[r²SCAN+rVV10] HfF4(-111), reaction Hf* + F* + Si(CH3)3(OCH3)(g) → Hf(OCH3)* + SiF(CH3)3(g) at a top Hf atom (originally bonded to 6 F), 1.78 nm² cell (remark: not checked against measurements): reaction energy for uptake of the ligand = -0.49 eV